Computed values

Task: estimate the LDA result for a single-layer SnS sheet with the SnS-type lattice (at +1% biaxial strain, relaxed from a polar start) (remark: not checked against measurements).
Answer: 2D stress along the armchair axis (positive if tensile) 0.44 N/m and 2D stress along the zigzag axis (positive if tensile) 0.59 N/m